DFT results

Formula & Space group & Case & Method & Strain-induced change in total energy [meV/atom] & Uniaxial stress (+ tensile, − compressive) [GPa] \\
\hline
ZrTi7N4 & Amm2 & +2.4% uniaxial strain along [100] & GFN1-xTB (tight binding) & 4.894 & 4.578 \\